Calculated properties

## N₅Nb₂Ta₂Ti (space group I4/mmm), V_N⁰ center (next to 2 Ta and 4 Ti), calculated in a cell of 50 atoms
DFT-PBEsol results
density of states within about 0.4 eV of the Fermi level: 0.429 states/eV per atom

## Ta2Si (space group I4/mcm)
DFT (r2SCAN) results
density of states within about 0.4 eV of the Fermi level: 0.542 states/eV per atom

## BiGa₂Sb (space group R3m), Te_Bi center, 14.3% Te substitution
optB86b-vdW results
density of states within about 0.4 eV of the Fermi level: 0.132 states/eV per atom

## full-Heusler Fe₂SnTi
DFT (LDA) results
density of states within about 0.4 eV of the Fermi level: 0.401 states/eV per atom